LaTaO4 in Cmc21, Sb substituting for Ta, 1 in 4 | HSE06 | energy of substitution 5.63 eV
Ga2In4P5As in Cm, S-on-P substitution (S_P) (site 2 of 5), 1 in 15 | r²SCAN (remark: doubtful) | energy of substitution 0.33 eV
SnZrBr6 in C2/m, sheet, 2 layers | MGGAC | conduction band minimum below the vacuum level 4.50 eV
In4Sb3Se in I-42m, Ge-on-Sb substitution (Ge_Sb) (site 2 of 2), 1 in 12 | HSE06 | energy of substitution -0.25 eV
Ti3TaC2 in R-3m, neutral Ti vacancy, 24-atom cell | r²SCAN | average DOS within approximately ±0.4 eV of the Fermi level 0.562 states/eV per atom
CrW in Imma, (001) facet, 4.3 Å film | HISS+SOC | work function Φ 4.92 eV
Al3InP3Sb in R3m, (11-20) facet, 8.1 Å film | PBEsol | ionization energy 5.21 eV
OsKF6 in R-3, (11-20) facet, 11.3 Å film | HSE06 | conduction band minimum below the vacuum level 5.60 eV
L12 Pt3Co, (111) facet, 6.6 Å film | r²SCAN (remark: doubtful) | average DOS within approximately ±0.2 eV of the Fermi level 0.949 states/eV per atom | spin polarisation near the Fermi level -30.94 %
Cu2Y2P3 in P-1 | SOGGA | average DOS within approximately ±0.4 eV of the Fermi level 0.163 states/eV per atom
full-Heusler Fe2MnGe, (110) facet, 4.0 Å film | r²SCAN (remark: doubtful: it includes the strain energy of another functional's geometry) | surface energy 1.10 J/m^2
Pt5SSe8Te in P3m1 | r2SCAN+D3(BJ) | average DOS within approximately ±0.4 eV of the Fermi level 0.246 states/eV per atom
Pd3MoHf4 in P4/mmm | PBEsol (remark: without LO-TO splitting) | highest-frequency Γ mode without LO–TO splitting 200 1/cm
Cd5MgTe6 in P-4m2, neutral Cd self-interstitial (Cd_i), 24-atom cell, from the pure elements | HSE06 (remark: doubtful: it includes the strain energy of another functional's geometry) | energy of formation 2.10 eV
Al6Ca4O13 in I-43m, Nb-on-Ca substitution (Nb_Ca), 1 in 8 | TASK | net spin magnetic moment per cell 3 μ_B | largest single-site spin moment (m_max) 1.959 μ_B
Au2NiLa in Cmcm | OFR2 (remark: doubtful: it includes the strain energy of another functional's geometry) | formation enthalpy -0.62 eV per atom